| crystal | symmetry | case | theory | remark | surface formation energy [J m⁻²] |
|---|---|---|---|---|---|
| Ti5NbCo4 | P4/mmm | (110) surface, 6.3 Å film | DFT (r2SCAN) | doubtful | 2.23 |